Computed values

According to r²SCAN+rVV10, the sodium barium chloride Na4BaCl6 (Cmcm, no. 63) has an rms vibrational amplitude of sodium along a single axis at T = 298 K of 0.143 Å, an rms vibrational amplitude of barium along a single axis at T = 298 K of 0.131 Å and an rms vibrational amplitude of chlorine along a single axis at T = 298 K of 0.133 Å.

According to DFT (r2SCAN), α-Li3Sb has an rms vibrational amplitude of lithium along a single axis at T = 298 K of 0.166 Å and an rms vibrational amplitude of antimony along a single axis at T = 298 K of 0.099 Å.

According to r²SCAN+rVV10, Lu(OH)2Cl (Pnma, no. 62) has an rms vibrational amplitude of lutetium along a single axis at T = 298 K of 0.076 Å, an rms vibrational amplitude of oxygen along a single axis at T = 298 K of 0.085 Å, an rms vibrational amplitude of hydrogen along a single axis at T = 298 K of 0.156 Å and an rms vibrational amplitude of chlorine along a single axis at T = 298 K of 0.102 Å.

At the DFT (r2SCAN) level, GdOs2CP (Cmcm, no. 63) shows an rms vibrational amplitude of gadolinium along a single axis at T = 298 K of 0.066 Å, an rms vibrational amplitude of osmium along a single axis at T = 298 K of 0.066 Å, an rms vibrational amplitude of carbon along a single axis at T = 298 K of 0.071 Å and an rms vibrational amplitude of phosphorus along a single axis at T = 298 K of 0.064 Å.

At the DFT (r2SCAN) level, Na2CaP2O7 (P-1, no. 2) shows an rms vibrational amplitude of sodium along a single axis at T = 298 K of 0.136 Å, an rms vibrational amplitude of calcium along a single axis at T = 298 K of 0.094 Å, an rms vibrational amplitude of phosphorus along a single axis at T = 298 K of 0.087 Å and an rms vibrational amplitude of oxygen along a single axis at T = 298 K of 0.116 Å.

According to DFT (r2SCAN), the copper magnesium oxide Cu2MgO4 (I41/a, no. 88) has an rms vibrational amplitude of copper along a single axis at T = 298 K of 0.062 Å, an rms vibrational amplitude of magnesium along a single axis at T = 298 K of 0.096 Å and an rms vibrational amplitude of oxygen along a single axis at T = 298 K of 0.076 Å.

At the DFT (r2SCAN) level, the barium palladium tungsten oxide BaPdWO6 (P312, no. 149) shows an rms vibrational amplitude of barium along a single axis at T = 298 K of 0.104 Å, an rms vibrational amplitude of palladium along a single axis at T = 298 K of 0.079 Å, an rms vibrational amplitude of tungsten along a single axis at T = 298 K of 0.080 Å and an rms vibrational amplitude of oxygen along a single axis at T = 298 K of 0.106 Å.

At the DFT (r2SCAN) level, the lanthanum erbium sulfide LaEr3S6 (P21/m, no. 11) shows an rms vibrational amplitude of lanthanum along a single axis at T = 298 K of 0.081 Å, an rms vibrational amplitude of erbium along a single axis at T = 298 K of 0.084 Å and an rms vibrational amplitude of sulfur along a single axis at T = 298 K of 0.086 Å.

According to r²SCAN+rVV10, the barium yttrium silver telluride BaYAgTe3 (Cmcm, no. 63) has an rms vibrational amplitude of silver along a single axis at T = 298 K of 0.138 Å, an rms vibrational amplitude of barium along a single axis at T = 298 K of 0.122 Å, an rms vibrational amplitude of yttrium along a single axis at T = 298 K of 0.105 Å and an rms vibrational amplitude of tellurium along a single axis at T = 298 K of 0.106 Å.

According to DFT (r2SCAN), Ba2CuZnO2Se2 (P3m1) has an rms vibrational amplitude of barium along a single axis at T = 298 K of 0.107 Å, an rms vibrational amplitude of copper along a single axis at T = 298 K of 0.126 Å, an rms vibrational amplitude of zinc along a single axis at T = 298 K of 0.115 Å, an rms vibrational amplitude of oxygen along a single axis at T = 298 K of 0.115 Å and an rms vibrational amplitude of selenium along a single axis at T = 298 K of 0.104 Å.

At the r²SCAN+rVV10 level, NiSiSe3 (C2/m) shows an rms vibrational amplitude of nickel along a single axis at T = 298 K of 0.116 Å, an rms vibrational amplitude of silicon along a single axis at T = 298 K of 0.117 Å and an rms vibrational amplitude of selenium along a single axis at T = 298 K of 0.122 Å.

At the r²SCAN+rVV10 level, cubic Rb2Te shows an rms vibrational amplitude of rubidium along a single axis at T = 298 K of 0.184 Å and an rms vibrational amplitude of tellurium along a single axis at T = 298 K of 0.167 Å.

At the r²SCAN+U level, Co2Te3O8 (C2/c, no. 15) shows an rms vibrational amplitude of cobalt along a single axis at T = 298 K of 0.088 Å, an rms vibrational amplitude of tellurium along a single axis at T = 298 K of 0.087 Å and an rms vibrational amplitude of oxygen along a single axis at T = 298 K of 0.104 Å.

At the r²SCAN+U level, CuMgCoF6 (C2/c) shows an rms vibrational amplitude of copper along a single axis at T = 298 K of 0.082 Å, an rms vibrational amplitude of magnesium along a single axis at T = 298 K of 0.089 Å, an rms vibrational amplitude of cobalt along a single axis at T = 298 K of 0.088 Å and an rms vibrational amplitude of fluorine along a single axis at T = 298 K of 0.103 Å.

At the DFT (r2SCAN) level, Al7BN8 (Cm, no. 8) shows an rms vibrational amplitude of aluminum along a single axis at T = 298 K of 0.055 Å, an rms vibrational amplitude of boron along a single axis at T = 298 K of 0.065 Å and an rms vibrational amplitude of nitrogen along a single axis at T = 298 K of 0.058 Å.

According to r²SCAN+U, PbMn(SO4)2 (P43212) has an rms vibrational amplitude of lead along a single axis at T = 298 K of 0.113 Å, an rms vibrational amplitude of manganese along a single axis at T = 298 K of 0.099 Å, an rms vibrational amplitude of sulfur along a single axis at T = 298 K of 0.092 Å and an rms vibrational amplitude of oxygen along a single axis at T = 298 K of 0.132 Å.